Computed values

Task: estimate the a mean-field microkinetic model on RPBE//rev-vdW-DF2 (worse than guessing on published processes) result for thermal-mode ALD of CoSi2, step 1 Co(CO)3(NO), step 2 SiH2Cl2, on the Si-terminated CoSi2(111) growth surface (doses: 10 Pa for 2 s then 100 Pa for 10 s, with 5 s purges) (remark: this model missed its lab check; the model has no sink for the precursor's carbon, so any that stays limits growth; saturation is unsure, as dense layers rebuild the surface; no growth of CoSi2; that may be false, as this functional puts deposition too far uphill).
Answer: net Co growth per cycle (100 °C) 0.00 atoms/nm², net Si growth per cycle (100 °C) 0.00 atoms/nm², net Co growth per cycle (200 °C) 0.00 atoms/nm², net Si growth per cycle (200 °C) 0.00 atoms/nm², net Co growth per cycle (300 °C) 0.00 atoms/nm² and net Si growth per cycle (300 °C) 0.00 atoms/nm²

Q: What does a mean-field microkinetic model on rev-vdW-DF2 (worse than guessing on published processes) give for thermal-mode ALD of CoSi, step 1 Co(CH2CHCH2)(CO)3, step 2 SiHCl3, step 3 H2, on the CoSi(100) growth surface with both Co and Si in the terminating layer (doses: 10 Pa for 2 s then 100 Pa for 10 s then 100 Pa for 10 s, with 5 s purges) (remark: this model missed its lab check; growth from the precursor alone may be false; the model has no sink for the precursor's carbon, so any that stays limits growth; some by-products' volatility is assumed; whether it grows is reversed if a metal atom can join or leave the film with one halogen; self-limited growth)?
A: The net Co growth per cycle (200 °C) is 6.9 atoms/nm² and the net Si growth per cycle (200 °C) is 6.9 atoms/nm².